{"formula": "Ca4Nb2O9", "sg": "P-3c1", "xc": "HSE06", "average volume per atom [Å3/atom]": 13.4}
{"formula": "As₂CaMgSr", "sg": "Cmc2₁", "xc": "r2SCAN+rVV10", "bulk modulus B0 [GPa]": 45}
{"formula": "rhombohedral yttrium oxide fluoride", "sg": "R3̄m", "xc": "r2SCAN", "lattice thermal conductivity κa at 300 K from r2SCAN BTE calculations [W/(m·K)]": 8.46, "b-axis κl at T = 300 K obtained by solving the BTE with the r²SCAN functional [W/(m·K)]": 8.46, "lattice thermal conductivity along the c axis at 300 K (BTE, r2SCAN) [W/(m·K)]": 5.85, "cutoff MFP giving half of the total lattice thermal conductivity at 300 K by the BTE with the r2SCAN meta-GGA [nm]": 20.3, "average lattice thermal conductivity κL at 300 K without isotope scattering (Boltzmann transport equation, r2SCAN) [W/(m·K)]": 7.59, "τ_4ph⁻¹/τ_tot⁻¹ for heat-carrying modes (r2SCAN-BTE, T = 300 K) [%]": 6.0}
{"formula": "O₉Ta₃Tl", "sg": "P2₁/m", "xc": "r2SCAN", "bulk modulus B0 [GPa]": 89}
{"formula": "Bi₅La₃Mg", "sg": "P6₃/mcm", "xc": "r2SCAN, for the best-conducting or the mean polarisation", "remark": "above a zero of ε1 at 1.33 eV that is too damped to count", "lowest plasmon energy (best-conducting or mean polarization) [eV]": 12.84}
{"formula": "CuRhZr", "sg": "Cmcm", "case": "(130) slab", "xc": "PBEsol", "surface energy [J/m²]": 1.78}
{"formula": "O₆SnZr₂", "sg": "P3̄1m", "xc": "HSE06", "optical birefringence at a wavelength of 193 nm based on the HSE06 electronic structure": 0.386, "HSE06 refractive index at 193 nm": 2.65}
{"formula": "Ga₂MgN₄Si", "sg": "Pmn2₁", "xc": "r2SCAN+rVV10", "average volume per atom [Å3/atom]": 10.9}
{"formula": "Cs₂Se₅", "sg": "P2₁2₁2₁", "xc": "HSE06", "calculated smallest direct gap [eV]": 1.72}
{"formula": "AgCu2SbSe4", "sg": "I-42m", "case": "(110) surface", "xc": "r2SCAN", "surface energy [J/m²]": 0.30}
{"formula": "O₄Sn₃Sr", "sg": "P6̄2c", "xc": "HSEsol", "E_form [eV atom⁻¹]": -1.73}
{"formula": "N₆Nb₅", "sg": "P6₃/mcm", "case": "(112̄3) slab", "xc": "r2SCAN", "work function Φ [eV]": 3.77}
{"formula": "BiMg₂MnO₆", "sg": "P1", "xc": "r2SCAN+U", "E_form [eV atom⁻¹]": -2.07}
{"formula": "AsNb₂Ni", "sg": "P2₁/m", "case": "(100) slab, nonmagnetic calculation", "xc": "r2SCAN", "work function Φ [eV]": 4.40}
{"formula": "Gd₂InO₇Sb", "sg": "Imma", "case": "(031) slab", "xc": "r2SCAN", "remark": "may be polar", "surface energy [J/m²]": 1.36}
{"formula": "CoGaZn", "sg": "P4/nmm", "xc": "r2SCAN", "maximum local moment m_max [μB]": 0.92, "magnetisation μ0M [T]": 0.00, "spin polarization ratio at the Fermi energy (absolute value) [%]": 0.00, "magnetic energy difference ΔE = E_other − EFM (lowest-energy other order) [meV per magnetic atom]": -5}